Compound, Space group, Case, Method, Remark, Result
monoclinic copper nickel oxide CuNiO2(11-2), "C2/m, no. 12", "terminated by O over CuNi, from the bulk band edges", r2SCAN+U, -, ionization energy 4.97 eV
orthorhombic NiSeO3(100), "Pnma, no. 62", terminated by 2 O over O, r2SCAN+U, -, position of filled surface states above the valence band edge 0.60 eV; depth of empty surface states below the conduction band minimum 0.10 eV; tensile surface stress τ averaged over in-plane directions 1.6 N/m
tetragonal Ca2Mg2GeSi, "P4mm, no. 99", Si monovacancy, HSE06, further charges may be stable, double donor level (2+/+) above Ev 0.45 eV; double donor level (2+/+) below Ec 0.04 eV; donor level (+/0) above Ev 0.48 eV; donor level (+/0) below Ec 0.01 eV
orthorhombic barium mercury sulfide Ba2HgS3(101), "Pnma, no. 62", terminated by Hg over 2 S, r2SCAN+rVV10, -, outward relaxation of surface Hg atoms relative to the slab center -0.44 Å
tetragonal copper indium aluminum sulfide Cu2InAlS4, "I-4, no. 82", Sn at the In position, r2SCAN with HSE06 band edges, -, donor level (+/0) above Ev 1.32 eV; donor level (+/0) below Ec 0.74 eV; acceptor level (0/−) above Ev 1.72 eV; acceptor level (0/−) below Ec 0.34 eV
wurtzite-stannite Cu2MgSiS4, -, Si-on-Mg antisite, r2SCAN with HSE06 band edges, further charges may be stable, number of unpaired spins in charge state +2 0.00; number of unpaired spins in charge state +1 1; number of unpaired spins in charge state 0 0.00; number of unpaired spins in charge state -2 0.00
tetragonal nickel boride Ni2B, "I4/mcm, no. 140", "neutral B monovacancy, B-rich regime", r2SCAN, -, E_f 1.35 eV
monoclinic bismuth magnesium vanadium oxide BiMgVO5(10-2), "P21/c, no. 14", terminated by a half-occupied layer of O over a half-occupied layer of O and Mg, r2SCAN, -, specific surface energy 0.71 J/m^2